## CoU2S5 (C2/c)
r²SCAN results
calculated band gap: 0.00 eV

## InGeTe (P-3m1)
r²SCAN+rVV10 results
calculated band gap: 0.00 eV

## Ba2As3P4Br (P2_1/m)
r²SCAN+rVV10 results
calculated band gap: 1.34 eV

## SnI2Cl6 (P-1)
optB86b-vdW results
calculated band gap: 1.09 eV

## Li4TiAlB4 (R-3m)
r²SCAN results
calculated band gap: 0.00 eV

## BrCl (bromine monochloride) (Cmcm)
r²SCAN+D4 results
calculated band gap: 1.99 eV

## LiCu2TaS4 (P-42m)
r²SCAN results
calculated band gap: 2.07 eV

## NaTaS2 (P6_3/mmc)
r²SCAN results
calculated band gap: 0.78 eV